Simulation summary

With LAK on r2SCAN geometries, we obtain for an H atom (neighbours In at 1.75 Å (which has 4 O), In at 2.45 Å (4 O); nearest O at 2.81 and 2.93 Å) at an O vacancy holding two H (charge 0; as two H on metals; the missing O was bonded to 2 In and 1 Zn; nearest metals In at 2.0 Å, In at 2.4 Å, Zn at 3.2 Å, Ga at 3.3 Å and Ga at 3.6 Å) in am-InGaZnO$_{4}$ (remark: such values missed their lab check, which had only other elements; a learned potential made the glass) a quadrupole coupling C_Q of ²H of 0.058 MHz and a field-gradient asymmetry η of 0.23.